Q: What does Boltzmann transport at a constant relaxation time (r2SCAN's bands fitted to HSE06's, with spin-orbit coupling) give for rhombohedral ordered Sr0.5Ca0.5O in R-3m, No. 166 (temperature: 600, bands: hse06, doping: 21)?
A: The Seebeck coefficient at 600 K and an electron concentration of 10²¹ cm⁻³ in the constant relaxation time approximation is -72 μV K⁻¹, the electron conductivity effective mass at n = 10²¹ cm⁻³ and 600 K is 0.56 m0, the Fermi surface complexity factor at an electron concentration of 10²¹ cm⁻³ and 600 K is 3.3, the n-type PF_max (600 K, τ = 10 fs) is 30.3 μW/(cm K²), the maximum n-type power factor along the best axis at 600 K (τ = 10 fs) is 30.9 μW/(cm K²) and the n-type power factor anisotropy at 600 K (best-axis peak over worst-axis value at the same doping) is 1.1.

Q: What does Boltzmann transport at a constant relaxation time (r2SCAN's bands fitted to HSE06's, with spin-orbit coupling) give for tetragonal Zr2FeNiSb2 in I-42d, No. 122 (temperature: 600, bands: hse06, doping: 21)?
A: The Seebeck coefficient at 600 K and an electron concentration of 10²¹ cm⁻³ in the constant relaxation time approximation is -78 μV K⁻¹, the electron conductivity effective mass at n = 10²¹ cm⁻³ and 600 K is 1.04 m0, the Fermi surface complexity factor at an electron concentration of 10²¹ cm⁻³ and 600 K is 1.5, the n-type PF_max (600 K, τ = 10 fs) is 18.9 μW/(cm K²), the maximum n-type power factor along the best axis at 600 K (τ = 10 fs) is 23.2 μW/(cm K²) and the n-type power factor anisotropy at 600 K (best-axis peak over worst-axis value at the same doping) is 2.3.